Simulation summary

orthorhombic CoCu in Pmma, at 20 GPa by r2SCAN meta-GGA -> bulk modulus K 272 GPa
tetragonal Mn4Pt5 in I4/mmm by PET-OMat-S (machine-learned potential) (remark: not the ground state) -> bulk modulus K 144 GPa
cubic NbB12 in Fm-3m by r2SCAN meta-GGA -> bulk modulus K 243 GPa
Sn2S3Te in P3m1 by rVV10 -> bulk modulus K 31 GPa
orthorhombic WCuAl in Imma by MACE-MPA-0 (machine-learned potential) -> bulk modulus K 216 GPa
monoclinic Na2LaInSe4 in P2/m, in the unit cell of Na2LaBiSe4 by DFT (PBEsol) -> bulk modulus K 31 GPa
NiAs-type NbS in P63/mmc by r2SCAN meta-GGA -> bulk modulus K 187 GPa
orthorhombic ordered NbGa0.75Al0.25 in Pmm2 by r2SCAN meta-GGA -> bulk modulus K 164 GPa
orthorhombic SnPtSe4 in Imma by PET-OMat-S (machine-learned potential) -> bulk modulus K 35 GPa
KTlMnSnI6 in R3 by PET-OMat-S (machine-learned potential) -> bulk modulus K 17 GPa
tetragonal ordered Cd0.25Hg0.25Zn0.5S in I-42m by Stillinger-Weber (force field) -> bulk modulus K 76 GPa
orthorhombic NiAu2 in Cmmm, Cmmm ordering by EAM (force field) (remark: doubtful: it relaxed to a cell whose proportions differ from the given one's by over 8%) -> bulk modulus K 157 GPa
tetragonal CoPd2 in I4/mmm by PET-OMat-S (machine-learned potential) -> bulk modulus K 154 GPa
tetragonal CrPt7 in I4/mmm by MACE-MPA-0 (machine-learned potential) -> bulk modulus K 250 GPa
rhombohedral ordered Cd0.25Hg0.5Zn0.25Te in R3m by MACE-MPA-0 (machine-learned potential) -> bulk modulus K 36 GPa
tetragonal InZrN2 in P4/mmm by PET-OMat-S (machine-learned potential) -> bulk modulus K 180 GPa